DFT results

| Crystal | Case | Theory | Remark | Result |
|---|---|---|---|---|
| SiH3SiH2SiH2 adsorbed on Co/Si-terminated CoSi(100) precovered with 3.2 Me-amd per nm² | 1.56 nm² cell, Me-amd: N,N'-dimethylacetamidinate | rev-vdW-DF2 | the layer has a lower arrangement that the search missed | shortest bond from adsorbate Si to surface Si 2.30 Å; shortest bond from adsorbate Si to surface Co 2.38 Å; shortest bond from adsorbate H to surface Co 1.61 Å; longest Si-H bond length within the adsorbate 1.67 Å; longest Si-Si bond length within the adsorbate 2.38 Å |
| SiH3SiH2/Mo3Si(110) (Si termination, PF3 precoverage 3.7 nm⁻²) | simulation cell of 1.35 nm² in the surface plane | rev-vdW-DF2 | the layer rearranges into a higher form than its reference, and a lower one may exist | shortest bond from adsorbate Si to surface Si 2.33 Å; shortest bond from adsorbate Si to surface Mo 2.50 Å; shortest bond from adsorbate H to surface Mo 1.83 Å; longest Si-H bond length within the adsorbate 1.69 Å; Si-Si bond length within the adsorbate 2.61 Å |
| SiH2I adsorbed on (112)-oriented, Si-terminated tetragonal WSi2 after prior adsorption of 14.5 F atoms/nm² | simulation cell of 1.24 nm² in the surface plane | rev-vdW-DF2 | the surface itself rearranges; the layer rearranges into a lower form than its reference; the layer has a lower arrangement that the search missed; may include a further rebuilding of the surface | shortest bond from adsorbate Si to surface Si 2.40 Å; Si-H bond length within the adsorbate 1.49 Å; Si-I bond length within the adsorbate 2.48 Å |